Computed values

BeMoF5 [C2/c] by r2SCAN+U => m*h (2° off [101]) 24 m_e
C₄H₁₂AlF₅N₁₀ [Fdd2] by r2SCAN+rVV10 => H 1s electron count per atom (filled states) 0.4, normalized first moment of the occupied H 1s projected density of states about the VBM -8.16 eV, F 2p electron count per atom (filled states) 5.7, normalized first moment of the occupied F 2p projected density of states about the VBM -4.21 eV